Task: estimate the HSE06 result for Cr on Si's site in Si2N2O [Cmc21] (charge 0, spin 1, about C1 symmetry, nucleus: Cr with 1 O at 1.73 Å and 3 N at 1.82 to 1.84 Å, part of the defect and with the most spin) (remark: not checked against measurements).
Answer: ⁵³Cr quadrupole coupling constant -4.20 MHz and quadrupolar asymmetry parameter η_Q 0.68

Q: What does HSE06 (relaxed in HSE06) give for V_O in a-In-Ga-Zn-O (In:Ga:Zn = 10:1:1) (23 sites able to capture electrons sampled, E_F − E_CBM = 0) (remark: a learned potential made the glass; not checked against measurements)?
A: The fraction of sites for which q = +2 is the stable charge state is 87 % and the fraction of sites for which q = 0 is the stable charge state is 13 %.

Task: estimate the RPBE//r²SCAN+rVV10 result for the etch step *AlCl + HCl(g) → *AlCl-Cl + H (on 1 O) (HCl splitting its H-Cl bond; once the site has reacted with 1 HCl) on bare α-Al2O3(1-102) (1.22 nm² cell) (remark: not checked against measurements; other bonds change too).
Answer: reaction energy from separated reactants to product -0.77 eV

Q: What does HSE06 ΔSCF on r²SCAN+rVV10 geometries give for an O atom (in O2Ru; bonded to Ru, and to 2 Si of the surface) of reacted RuO4 (split into ORu (on Si) and 3 × O (on Si)) on Si(100)-(2×1):H,NH2 with one of each on every dimer and all NH2 along the same edge of the row (surface coverage 0.85 nm⁻²) (remark: its lab check passed, but had no case like this; other products may be lower)?
A: The O 1s core ionization energy (relative to the vacuum level of the surface with no adsorbate, calibrated using one experimental peak) is 535.66 eV.

Task: estimate the optB88-vdW//rev-vdW-DF2 result for RhF3 adsorbed on Al/Rh-terminated RhAl(110) precovered with 7.9 C per nm² (1.01 nm² cell) (remark: the same calculation in rev-vdW-DF2 missed its lab check on clean surfaces; the surface itself rearranges; a bond is so stretched that an adsorbate may be little more than its pieces; the layer rearranges into a lower form than its reference; an adsorbed state may be short-lived; may include a further rebuilding of the surface; the layer is metastable).
Answer: adsorbate binding energy (negative = attractive) -8.75 eV

Q: What does HISS give for a regular Ga atom (as a self-trapping site) near the interface of amorphous Al2O3 on amorphous InGa3Zn2O8 (1.1 Å into the amorphous InGa3Zn2O8 from interface 1, at a site bonded to 4 O, Fermi level at the VBM of amorphous InGa3Zn2O8) (remark: one site in one model; not checked against measurements)?
A: The energy to form charge state 0 from the neutral as-built site is 0.00 eV.

Q: What does r2SCAN give for an O atom (bonded to 2 In and 1 Ga; 2.98 Å from the defect) at an O vacancy holding one H (charge -1; as H on metal; the missing O was bonded to 3 In and 1 Ga; nearest metals In at 1.6 Å, Ga at 1.7 Å, In at 2.4 Å, In at 2.4 Å and Ga at 3.6 Å) in amorphous indium-gallium oxide (1:1 In:Ga) (remark: such values missed their lab check; a learned potential made the glass; metals trap two of the electrons, and in HSE06 such forms are almost never as stable as charge +1)?
A: The nuclear quadrupole coupling constant C_Q of ¹⁷O is 5.25 MHz and the η_Q is 0.60.

Q: What does r²SCAN-D4/SMD//B3LYP-D4 give for the aqueous cleavage of the Ge-Ge bond of GeH(GeH3)(OH)-GeH3 (a cluster model of germanium) by NH2O⁻ (3 further explicit waters, etchant at 1 mol/L, associative path) (remark: this method missed its lab check)?
A: The ΔG(separated reactants → reactant complex) at 25 °C is 0.4 kJ/mol, the relative free energy ΔG of the adduct IM1 at 25 °C (separated reactants taken as zero) is 7.6 kJ/mol, the Gibbs free energy of the second intermediate (bond cleaved, new group on the central atom) relative to the separated reactants at 25 °C is 50.5 kJ/mol, the G(TS3, H transfer) − G(isolated reactants) at 25 °C is 61.3 kJ/mol and the product-complex free energy at 25 °C, referenced to the free reactants is 8.5 kJ/mol.

Task: estimate the LAK on r²SCAN geometries result for an O atom (bonded to 2 In and 2 Ga; 2.39 Å from the defect) at an O vacancy holding one H (charge -1; as H on metal; the missing O was bonded to 3 In and 1 Ga; nearest metals In at 1.9 Å, Ga at 2.1 Å, In at 2.1 Å, In at 2.6 Å and In at 3.3 Å) in amorphous indium-gallium oxide (2:1 In:Ga) (remark: such values missed their lab check; a learned potential made the glass; the structure isn't a minimum in HSE06; it may ionize in a larger cell; metals trap two of the electrons, and in HSE06 such forms are almost never as stable as charge +1).
Answer: nuclear quadrupole coupling constant C_Q of ¹⁷O 1.70 MHz

Task: estimate the HSE06 on r²SCAN geometries result for bulk GaN (P63mc) in which manganese occupies 2.78% of the gallium positions (impurity density 1.2×10²¹ cm⁻³) (periodic doping, neutral charge state, lattice vectors held at pristine r2SCAN values, 3m symmetry at the dopant, SOC off) (remark: not checked against measurements).
Answer: band center of the minority-spin Mn d impurity band in the conduction band relative to E_VBM 5.39 eV, lower band edge of the minority-spin Mn d states inside the conduction band, above E_V 5.14 eV, upper edge of the minority-spin manganese d level in the conduction band above the valence-band maximum 5.79 eV, occupation of the minority-spin Mn d state in the CB 0.0 % and fraction of the minority-spin Mn d conduction-band state localized on Mn 67 %

Q: What does rev-vdW-DF2 give for HCOOH* dissociation to HCOO* + H* at the (100) surface of iridium?
A: The length of the breaking O-H bond in the transition state is 1.85 Å, the imaginary frequency of the transition state (magnitude, rigid slab) is 92 cm⁻¹, the net atomic Bader charges summed over the adsorbate in the transition state is -0.42 e and the ΔZPE‡ (forward) is -0.14 eV.

Task: estimate the DD-PBE0 on r²SCAN geometries result for interstitial Sb in amorphous Si3N4 (charge state +2, E_F at midgap, averaged over the lowest-energy site of each cell) (remark: not checked against measurements; a learned potential made the glass; the guest binds to a flaw of the glass in some cells).
Answer: solution energy with a gas-phase Sb atom as reference 1.29 eV

Q: What does r2SCAN give for a fluorine–zinc defect pair (F_i–Zn_Ga) in wurtzite gallium nitride [P63mc, no. 186] (charge 0, C1 symmetry, atom: the defect's F, with 1 N and 1 Zn as neighbours) (remark: the structure may be metastable in r2SCAN)?
A: The N–F–Zn bond angle is 138 °.

Q: What does rev-vdW-DF2 give for the reaction CH2CCHCCH2* → CH2CCHCCH* + H* on Ni/Si-terminated NiSi(010) (axes b < a < c) (remark: the barrier may be too low, as DFT didn't follow the whole path)?
A: The length of the breaking C-H bond in the transition state is 1.88 Å, the imaginary frequency of the transition state (magnitude, rigid slab) is 589 cm⁻¹, the net atomic Bader charges summed over the adsorbate in the transition state is -2.67 e and the ΔZPE‡ (forward) is -0.17 eV.

Q: What does harmonic transition-state theory on rev-vdW-DF2 give for the reaction RhCl(CO)* → RhCl* + CO* on Si-terminated MnP-type RhSi(011) (axes b < a < c) precovered with 15.2 Si per nm² (1.58 nm² cell) (remark: this method missed its lab check on clean surfaces' barriers; the surface itself rearranges; the barrier may be too high, as the path starts above the reactants' lowest state)?
A: The log10 of the reverse reaction rate per site in s⁻¹ at unit coverages and 300 °C is 8.3.

Q: What does HSEsol give for the divacancy (VGe–VGe) in diamond-cubic germanium [Fd-3m, no. 227] (most stable configuration of each charge state) (remark: the spin is unsure)?
A: The trap level E_t − E_v (−2/−3) is 0.62 eV, the pressure dependence of the (-2/-3) level above E_V, d(E_T − E_V)/dP is 9 meV/GPa and the pressure derivative of the (-2/-3) level depth below the conduction-band minimum is 39 meV/GPa.

Task: estimate the r2SCAN result for vacancy-assisted tin migration in IrO2 (iridium oxide) [P42/mnm, no. 136] (substitutional on the Ir site, paired with V_Ir) (remark: a structure wasn't relaxed in its final electronic state).
Answer: Bader charge on Sn at the saddle point 2.60 e, Sn magnetic moment at the saddle point 0 μ_B, V_rel (saddle point) 8.5 Å³ and shortest Sn–O separation in the transition-state geometry 2.01 Å

Task: estimate the r²SCAN+rVV10 result for a zero-bias junction of FE HfO2(001) (Pca2_1) with Ti-terminated TiN(111) on both sides (8 cation planes thick, rock-salt TiN strained to fit the film, abrupt single-domain model, polarization counted from cubic fluorite, with 1/2 O removed and 1/2 N added for each outermost cation at its top interface, polarized away from the top interface) (remark: the same calculation in HSE06 missed its lab check).
Answer: n-type Schottky barrier with polarisation pointing away from the interface 1.54 eV, electron Schottky barrier height with polarization pointing toward the interface 1.28 eV, hole SBH at the interface on the tail side of the polarization vector 3.42 eV and p-type Schottky barrier with polarisation pointing towards the interface 3.68 eV

Task: estimate the r²SCAN+rVV10 result for W(NtBu)2(NMe2)2 adsorbed on bare Al(111) (adsorbed as the whole molecule, 0.69 per square nanometre) (remark: this method missed its lab check).
Answer: electronic adsorption energy ΔE_ads, exothermic negative -1.47 eV

Q: What does r²SCAN+rVV10 give for the reaction Si-O + HBr → Si-Br + H-O of one molecule with one Si-O bond in amorphous Si40O70 cell representing SiOₓ at x = 1.75 (single site chosen for a low-energy product: bond length 1.64 Å, Si under attack with 4 O neighbors, departing O with 2 Si neighbors and a bond angle of 128°) (remark: the glass is a bond-switching model)?
A: The ZPE(pre-reaction complex) − ZPE(free molecule) − ZPE(empty glass) is 0.06 eV and the ΔE_ZPE for the reaction (starting from the free gas and the empty glass) is 0.14 eV.

Q: What does r2SCAN give for an O atom (bonded to 2 In and 2 Zn; 3.38 Å from the defect) at an O vacancy (charge +2; the missing O was bonded to 1 Ga and 3 Zn; nearest metals Zn at 2.0 Å, Zn at 2.0 Å, Ga at 2.2 Å, Zn at 2.8 Å and Ga at 3.0 Å) in amorphous indium gallium zinc oxide with an atomic ratio of In:Ga:Zn = 1:3:6 (remark: such values missed their lab check; a learned potential made the glass; includes a lasting rearrangement of the glass)?
A: The nuclear quadrupole coupling constant C_Q of ¹⁷O is 1.38 MHz and the η_Q is 0.71.

Task: estimate the PBEsol result for Zn diffusion in fcc Rh along the Σ3 (111) symmetric tilt grain boundary with tilt axis [1-10] (remark: the same calculation in r2SCAN missed its lab check).
Answer: segregation energy, E_seg, with respect to the most stable bulk site in Rh (negative for attraction) -0.11 eV

Q: What does r2SCAN give for a magnesium–hafnium defect pair (MgIn–HfIn) in bixbyite indium oxide (defect charge 0, 6-fold In site (In–O 2.13–2.23 Å) and 6-fold In site (In–O 2.18 Å)) (remark: such values missed their lab check)?
A: The O 1s binding energy shift from the defect-free crystal in the initial-state approximation, for one atom 1.4 Å from the defect centre (lower value of 2 site types at this distance) is -0.30 eV, the initial-state O 1s core-level binding energy shift relative to the pristine crystal for an atom 1.4 Å from the defect center (higher value of 2 inequivalent site types at that distance) is -0.17 eV, the O 1s E_B(defective) − E_B(pristine) in the initial-state picture for an atom 2.6 Å from the defect centre is -0.41 eV, the O 1s binding energy shift from the defect-free crystal in the initial-state approximation, for one atom 2.8 Å from the defect centre (lower value of 2 site types at this distance) is -0.43 eV, the average initial-state O 1s core-level shift (CLS, binding-energy scale) from pristine bulk for 2 atoms in the shell 2.8 Å from the defect center, higher in value of the shell's 2 environments is 0.08 eV and the O 1s E_B(defective) − E_B(pristine) in the initial-state picture for an atom 3.1 Å from the defect centre is 0.12 eV.

Task: estimate the PBE0-D3(BJ)/SMD//B3LYP-D4 result for H3O⁺-mediated Si–O bond hydrolysis in Si(CH3)3–OH (low-k SiCOH cluster model) in aqueous solution (adduct-free direct pathway, 1 M etchant, 3 added explicit waters) (remark: this method missed its lab check; the change with temperature is unreliable; a lower path may exist; probably too high, as the hydronium must stay beside the bond).
Answer: common logarithm of the transition-state theory (TST) rate per bond per second in 1 molar etchant at 80 °C 0.9 and common logarithm of the transition-state theory (TST) rate per bond per second in 1 molar etchant at 160 °C 1.8

Q: What does dielectric-dependent r²SCAN hybrid on r²SCAN geometries give for substitutional Au on the Ga site at the Ga-core 90° Shockley partial in GaAs (gallium arsenide) [F-43m, no. 216] (Burgers vector 1/6⟨112⟩, line along ⟨110⟩, glide plane (111), core structure: glide set, with the double-period reconstruction, one defect per 16.0 Å of line) (remark: the same calculation in r2SCAN missed its lab check in Si)?
A: The dislocation binding energy with the Fermi level at the middle of the band gap, positive if attractive, defect charge -1 in the bulk and 0 at the dislocation core is 1.36 eV.

Task: estimate the HSE06-D3(BJ)//r²SCAN+rVV10 result for the reaction Hf(SCH3)2* + 2 F* → Hf vacancy + HfF2(SCH3)2(g) at a top Hf atom (originally bonded to 6 F; already out on the surface, 6.3 Å from its lattice site) on m-HfO2(-111) fluorinated to 18.3 F per nm² (1.31 nm² cell of a rebuilt version of the surface) (remark: not checked against measurements; includes a rearrangement of the surface; the surface has many rebuilt forms, and lower ones may exist; the surface is metastable, as it has a lower form).
Answer: E_des of the etch product 3.66 eV

Q: What does r²SCAN with a full core hole give for an O atom (neighbours Ga at 1.88 Å (which has 4 O), In at 2.06 Å (5 O), In at 2.30 Å (6 O); 2.24 Å from the defect) at an O vacancy (charge +2; the missing O was bonded to 2 In and 1 Ga; nearest metals Ga at 2.0 Å, In at 2.2 Å, In at 2.5 Å, Ga at 3.3 Å and Zn at 3.6 Å) in amorphous indium gallium zinc oxide with an atomic ratio of In:Ga:Zn = 2:1:2 (1 eV smearing, energy calibration from the experimental ZnO peak position) (remark: such values missed their lab check; a learned potential made the glass; includes a lasting rearrangement of the glass)?
A: The 5th peak energy in O K-XANES (of 5 peaks) is 547.0 eV.

Task: estimate the rev-vdW-DF2 result for adsorbed SiBr3 on the Mo–Si-terminated t-MoSi2(110) surface (t = tetragonal) (remark: this method missed its lab check).
Answer: formation energy w.r.t. HBr(g) + SiH4(g) + H2(g) -4.49 eV

Q: What does PBEsol ΔSCF on r²SCAN+rVV10 geometries give for a C atom (in a molecule with no bond to the surface; bonded to 3 H and N; one of 6 alike) of intact adsorbed ZrCp(NMe2)3 on hydroxylated α-cristobalite SiO2(101) (single silanols, 4.9 OH/nm²) (surface coverage 0.61 nm⁻²) (remark: not checked against measurements; at best metastable, as a reacted form is lower)?
A: The C 1s core-level shift relative to C bonded to 3 H and N in gas-phase ZrCp(NMe2)3 is 0.02 eV.

Q: What does HSE06 give for near-interface In_Si in a-SiO2/a-InGaZnO4 (model 2) (5.7 Å into the amorphous SiO2 from interface 1, at a site bonded to 4 O, Fermi level at the VBM of amorphous InGaZnO4, against tetragonal In and Si) (remark: one site in one model; a hybrid's energy for a metal is a doubtful reference; not checked against measurements)?
A: The E_f (q = +1) is 7.13 eV, the E_f (q = 0) is 7.25 eV and the E_f (q = -1) is 7.71 eV.

Task: estimate the rev-vdW-DF2 result for CH2OH adsorbed on Ru(0001) precovered with 1.3 dmpd per nm² (1.59 nm² cell, dmpd: 2,4-dimethylpentadienyl).
Answer: nearest surface Ru distance from adsorbate C 2.13 Å, nearest surface Ru distance from adsorbate O 2.26 Å, C–H bond length in the adsorbate 1.10 Å, C–O bond length in the adsorbate 1.49 Å and O–H bond length in the adsorbate 0.98 Å

Q: What does r²SCAN+rVV10 give for perovskite BaTiO3 with 1 In for Ti and 1 interstitial H in 8 formula units (lowest arrangement found, stress-free, space group P1, pseudocubic axes a ≤ b ≤ c) (remark: not checked against measurements; includes local shifts around the defects)?
A: The site-averaged Ti polar displacement δ_a is 0.012 Å, the avg. Ti polar shift ∥ b is 0.044 Å and the polar displacement parallel to c averaged over titanium sites is 0.153 Å.